DFT results

4H-SiC, complex of a F interstitial defect and a Si-on-C antisite defect, 4H polytype, charge 0, spin 1/2, on the hexagonal site of C, about Cs symmetry, nucleus: C with 4 Si at 1.86 to 1.90 Å, 3.17 Å from the atom with the most spin by DD-PBE0 on HSE06 geometries (remark: this charge is never the stable one) -> isotropic ¹³C hyperfine coupling a 19.1 MHz, axial ¹³C hyperfine coupling b (A∥ = a + 2b) 6.26 MHz, net spin on the atom (in its Voronoi cell) 0.060 electrons
C (Fd-3m), Al on C's site next to Sn on C's site, charge 0, spin 1/2, about Cs symmetry, nucleus: C with 4 C at 1.48 to 1.59 Å, 2.3 Å from the atom with the most spin, mean of 2 alike by DD-PBE0 on HSE06 geometries -> isotropic ¹³C hyperfine coupling a 33.0 MHz, axial ¹³C hyperfine coupling b (A∥ = a + 2b) 1.86 MHz, net spin on the atom (in its Voronoi cell) 0.020 electrons